First-principles data

crystal  symmetry  system  theory  remark  energy of formation [eV]
La2Pt2Pd4B  I4/mmm  neutral La interstitial, 36-atom cell, from the pure elements  r2SCAN  -  3.11
Ni2Si  Pmmn  neutral Ni vacancy (12-fold site), 36-atom cell, Si-rich  PET-OMAD-S (machine-learned potential)  -  0.30
Sc2HfPt9  P4/mmm  neutral scandium vacancy (V_Sc), vs. pure elements, 24 atoms/cell  LDA  doubtful: it includes the strain energy of another functional's geometry  6.46
In3AlN2P2  Pmm2  neutral indium vacancy (V_In) (site 2 of 2), vs. pure elements, 32 atoms/cell  r2SCAN  -  4.56
NiTl2PbO6  C2  neutral Tl vacancy, 30-atom cell, from the pure elements  PBEsol  doubtful: the cell isn't fully relaxed  4.06
RuAl6Si2  P31m  neutral Al-on-Si antisite, 27-atom cell, from the pure elements  PBEsol  -  0.54
HfTiWGe6  P2  neutral antisite titanium on the tungsten sublattice (Ti_W), vs. pure elements, 36 atoms/cell  SevenNet-l3i5 (machine-learned potential)  -  -1.44
IrWO5  Amm2  neutral W-on-Ir antisite, 28-atom cell, from the pure elements  HSE06  doubtful: it includes the strain energy of another functional's geometry  -5.65
MgLaSn  P31m  neutral tin vacancy (V_Sn) (next to 3 La and 6 Mg), vs. pure elements, 27 atoms/cell  optB88-vdW  doubtful: it includes the strain energy of another functional's geometry  1.39
HfZr6N7  C2/m  neutral nitrogen vacancy (V_N) (site 2 of 4), vs. pure elements, 28 atoms/cell  r²SCAN+D3(BJ)-ATM+SOC  doubtful: it includes the strain energy of another functional's geometry  3.69
CaMg8Y3  P3m1  neutral Y vacancy (next to 3 Ca, 12 Mg and 1 Y), 36-atom cell, from the pure elements  LDA  doubtful: it includes the strain energy of another functional's geometry  1.43
Ag7Al  P-1  neutral interstitial hydrogen (H_i), silver-rich, 24 atoms/cell  LDA  doubtful: it includes the strain energy of another functional's geometry  0.27
Ga2Al5As2Sb5  R3m  neutral antisite arsenic on the gallium sublattice (As_Ga) (next to 4 Sb), vs. pure elements, 42 atoms/cell  r2SCAN  -  1.76
NaSr2LaS4  P2/m  neutral sulfur vacancy (V_S) (next to 1 La, 2 Na and 3 Sr), vs. pure elements, 32 atoms/cell  r²SCAN+D4  -  5.03
TiMo3Te8  Cm  neutral antisite titanium on the molybdenum sublattice (Ti_Mo) (site 2 of 2), vs. pure elements, 24 atoms/cell  rVV10  -  -1.02
CoPtZn2  P4/mmm  neutral platinum vacancy (V_Pt), vs. pure elements, 32 atoms/cell  r2SCAN  -  1.88
Ca4NBiSe  Cmcm  neutral calcium vacancy (V_Ca) (site 3 of 3), vs. pure elements, 28 atoms/cell  r2SCAN  -  4.13
Nb2WAlC2  P6_3mc  neutral antisite aluminum on the tungsten sublattice (Al_W), vs. pure elements, 48 atoms/cell  OFR2  doubtful: it includes the strain energy of another functional's geometry  0.56
Ta3W2Mo3P8  Pm  neutral P vacancy (site 8 of 8), 32-atom cell, from the pure elements  r²SCAN+SOC  doubtful: it includes the strain energy of another functional's geometry  3.55
Ba4PtPdBr2  P2/m  neutral palladium vacancy (V_Pd), vs. pure elements, 32 atoms/cell  LDA  doubtful: it includes the strain energy of another functional's geometry  1.33
Sr2Ag3AlSn4  P-4m2  neutral silver vacancy (V_Ag) (5-fold site), vs. pure elements, 30 atoms/cell  r²SCAN+D3(BJ)-ATM  -  0.50
Hf4SSe6Te  P3m1  neutral hafnium vacancy (V_Hf) (site 2 of 4), vs. pure elements, 36 atoms/cell  MACE-MPA-0 (machine-learned potential)  doubtful: it includes the strain energy of another functional's geometry  7.41
Fe3GaSn2  P6/mmm  neutral Sn-on-Ga antisite, 36-atom cell, from the pure elements  OFR2  doubtful: it includes the strain energy of another functional's geometry  0.23
cesium strontium fluoride  P4/mbm  neutral fluorine vacancy (V_F) (2-fold site), vs. pure elements, 30 atoms/cell  SevenNet-l3i5 (machine-learned potential)  -  4.79